First-principles data

PBEsol predicts that NdC3O6H3 [R3m] has a spin polarization P close to the Fermi level of 100 % and a maximum spin magnetic moment on a single atom of 2.823 Bohr magnetons.

LAK gives AgCo2Cu [P3m1] (remark: doubtful) a spin polarization P close to the Fermi level of -50.30 %.

PBE predicts that a sheet of TaVS2Se2 (on the lattice of TaNbS2Se2) has a spin polarization P close to the Fermi level of 35.92 % and a maximum spin magnetic moment on a single atom of 1.291 Bohr magnetons.

PBE gives SrCoSO [Cmcm] (remark: not the ground state; doubtful) a spin polarization P close to the Fermi level of -61.23 %.